{"formula": "RhLaSiN", "sg": "P4/nmm", "case": "(100) slab, 7.9 Å film", "xc": "HSE", "computed energy band gap [eV]": 0.00}
{"formula": "Mo₂NbTaC₂", "sg": "P3m1", "case": "neutral C monovacancy (next to 3 Mo and 3 Nb), 24-atom cell, from the pure elements", "xc": "GGA-PBEsol", "energy of formation [eV]": 2.46}
{"formula": "Bi3Te4", "case": "I substituting for Te (6-fold site) in a sheet, 6.25% I", "xc": "HSE", "density of states within about 0.4 eV of the Fermi energy [states/eV per atom]": 0.409}
{"formula": "Ir₄Fe₃InO₁₄", "sg": "R-3m", "xc": "GGA-PBEsol", "remark": "not the ground state", "density of states within about 0.4 eV of the Fermi energy [states/eV per atom]": 0.742, "spin polarization around the Fermi energy [%]": -12.81, "Voigt–Reuss–Hill shear modulus [GPa]": 84.49, "Young's modulus (Voigt–Reuss–Hill average) [GPa]": 220.8, "highest Γ-point phonon frequency of the simulation cell [cm⁻¹]": 783.6, "maximum local spin moment [Bohr magnetons]": 3.620}